Simulation summary

individual Pd atom on a free-standing 1H-WSe2 membrane with a hole of one W atom and the six Se atoms bonded to it
functional: r²SCAN+rVV10
remark: this method missed its lab check; the empty opening is metastable
adsorption energy at the most stable site, relative to the isolated atom (positive = bound): 5.26 eV
transition-state energy for penetration relative to the free atom: -5.14 eV
formation energy at the most stable site, referenced to bulk Pd: -0.82 eV
formation energy of the pass-through transition state, referenced to bulk Pd: -0.71 eV
energy relative to an adatom on the pristine sheet at its deepest site: -3.00 eV
transition-state energy for passing through the sheet, relative to an adatom on the pristine sheet: -2.89 eV

one Hf atom on free-standing graphene with a divacancy whose 4 rim atoms are replaced by N
functional: r²SCAN+rVV10
remark: this method missed its lab check
adsorption energy at the most stable site, relative to the isolated atom (positive = bound): 9.51 eV
transition-state energy for penetration relative to the free atom: -8.16 eV
formation energy at the most stable site, referenced to bulk Hf: -2.83 eV
formation energy of the pass-through transition state, referenced to bulk Hf: -1.47 eV
energy relative to an adatom on the pristine sheet at its deepest site: -7.88 eV
transition-state energy for passing through the sheet, relative to an adatom on the pristine sheet: -6.52 eV

Cu/1H-MoS2 monolayer with one upper-face S monovacancy (one Cu atom, no substrate)
functional: r²SCAN+rVV10
remark: this method missed its lab check
adsorption energy at the most stable site, relative to the isolated atom (positive = bound): 3.30 eV
transition-state energy for penetration relative to the free atom: 1.58 eV
formation energy at the most stable site, referenced to bulk Cu: 0.83 eV
formation energy of the pass-through transition state, referenced to bulk Cu: 5.71 eV
energy relative to an adatom on the pristine sheet at its deepest site: -1.52 eV
transition-state energy for passing through the sheet, relative to an adatom on the pristine sheet: 3.36 eV

isolated Cr atom on substrate-free 1T-TiS2 single layer with a cross-layer S vacancy pair on nearest-neighbour top and bottom sites
functional: r²SCAN+rVV10
remark: this method missed its lab check; includes a lasting relaxation of the sheet; the empty opening is metastable; a lower state that displaces an atom of the sheet isn't counted; a site away from the opening is lower
adsorption energy at the most stable site, relative to the isolated atom (positive = bound): 3.10 eV
formation energy at the most stable site, referenced to bulk Cr: 0.65 eV
energy relative to an adatom on the pristine sheet at its deepest site: 0.17 eV

single In atom on S-deficient freestanding monolayer 1T-HfS2, one S atom removed from the top surface
functional: rev-vdW-DF2 on r²SCAN+rVV10 geometries
remark: the same calculation in r2SCAN+rVV10 missed its lab check
adsorption energy at the most stable site, relative to the isolated atom (positive = bound): 2.30 eV
transition-state energy for penetration relative to the free atom: 1.43 eV
energy relative to an adatom on the pristine sheet at its deepest site: -0.01 eV
transition-state energy for passing through the sheet, relative to an adatom on the pristine sheet: 3.72 eV

Cu (Fm-3m), F_Cu + N_i defect complex, separated by 3.46 Å, 1 host atom adjacent to both, 6 Cu around N, 108-site supercell
functional: r2SCAN
remark: not checked against measurements
E_b (positive if bound): 0.053 eV

CuAl2 (I4/mcm), complex formed by two interstitial oxygen atoms, modelled in a 96-site supercell of the θ phase
functional: RPBE on rescaled r²SCAN geometries
remark: not checked against measurements
binding energy of the lowest-energy configuration found (positive = attractive): 0.382 eV

Cu single atom on suspended monolayer h-BN with a single V_B defect
functional: RPBE on r²SCAN+rVV10 geometries
remark: the same calculation in r2SCAN+rVV10 missed its lab check
adsorption energy at the most stable site, relative to the isolated atom (positive = bound): 5.50 eV
transition-state energy for penetration relative to the free atom: -4.93 eV
energy relative to an adatom on the pristine sheet at its deepest site: -5.62 eV
transition-state energy for passing through the sheet, relative to an adatom on the pristine sheet: -5.04 eV

one Au atom on free-standing graphene with a divacancy whose 4 rim atoms are replaced by O
functional: r²SCAN+rVV10
remark: this method missed its lab check
adsorption energy at the most stable site, relative to the isolated atom (positive = bound): 1.10 eV
transition-state energy for penetration relative to the free atom: 1.34 eV
formation energy at the most stable site, referenced to bulk Au: 2.71 eV
formation energy of the pass-through transition state, referenced to bulk Au: 5.15 eV
energy relative to an adatom on the pristine sheet at its deepest site: -0.60 eV
transition-state energy for passing through the sheet, relative to an adatom on the pristine sheet: 1.84 eV

one Li atom on free-standing pristine monolayer h-BN
functional: RPBE on r²SCAN+rVV10 geometries
remark: the same calculation in r2SCAN+rVV10 missed its lab check
adsorption energy at the most stable site, relative to the isolated atom (positive = bound): -0.06 eV
transition-state energy for penetration relative to the free atom: 6.71 eV

one Pd atom on a free-standing pristine SnS2 monolayer with the octahedral 1T structure
functional: RPBE on r²SCAN+rVV10 geometries
remark: the same calculation in r2SCAN+rVV10 missed its lab check
adsorption energy at the most stable site, relative to the isolated atom (positive = bound): 2.38 eV
transition-state energy for penetration relative to the free atom: -0.36 eV

isolated Hf atom on substrate-free 1T-SnS2 single layer with a cross-layer S vacancy pair on nearest-neighbour top and bottom sites
functional: rev-vdW-DF2 on r²SCAN+rVV10 geometries
remark: the same calculation in r2SCAN+rVV10 missed its lab check; a lower state that displaces an atom of the sheet isn't counted
adsorption energy at the most stable site, relative to the isolated atom (positive = bound): 7.53 eV
energy relative to an adatom on the pristine sheet at its deepest site: -0.66 eV

one Sc atom on a free-standing pristine PtSe2 monolayer with the octahedral 1T structure
functional: rev-vdW-DF2 on r²SCAN+rVV10 geometries
remark: the same calculation in r2SCAN+rVV10 missed its lab check
adsorption energy at the most stable site, relative to the isolated atom (positive = bound): 5.60 eV

Zn single atom on defective free-standing 1H-WS2 monolayer with one missing W atom
functional: r²SCAN+rVV10
remark: this method missed its lab check
adsorption energy at the most stable site, relative to the isolated atom (positive = bound): 3.44 eV
formation energy at the most stable site, referenced to bulk Zn: -1.76 eV
energy relative to an adatom on the pristine sheet at its deepest site: -3.27 eV

single Ru atom on freestanding 1H-WSe2 monolayer with two adjacent Se vacancies in the top Se layer
functional: r²SCAN+rVV10
remark: this method missed its lab check
adsorption energy at the most stable site, relative to the isolated atom (positive = bound): 5.27 eV
transition-state energy for penetration relative to the free atom: -1.34 eV
formation energy at the most stable site, referenced to bulk Ru: 1.40 eV
formation energy of the pass-through transition state, referenced to bulk Ru: 5.33 eV
energy relative to an adatom on the pristine sheet at its deepest site: -3.09 eV
transition-state energy for passing through the sheet, relative to an adatom on the pristine sheet: 0.84 eV

NiAl (Pm-3m), pair of off-center substitutional O atoms on Ni sites, CsCl-type lattice, supercell with 108 lattice sites, relaxed separation 4.14 Å, nominal site separation 4.96 Å, bridged by 1 host atom, 4 Al and 1 Ni in the coordination shell of each O
functional: r2SCAN
remark: not checked against measurements; may include binding to the vacancy beside O; the interaction reaches far, so further shells and periodic images may matter
E_b (positive if bound): 0.203 eV